compound & space group & theory & electrons per atom (filled shells, C 2p) & band centre from the valence band top (filled shells, C 2p) [eV] & electrons per atom (filled shells, H 1s) & band centre from the valence band top (filled shells, H 1s) [eV] & electrons per atom (filled shells, N 2p) & band centre from the valence band top (filled shells, N 2p) [eV] \\
\hline
C17H16N2S3 & P-1 & r2SCAN+rVV10 & 2.8 & -5.41 & 0.7 & -6.18 & 3.0 & -6.51 \\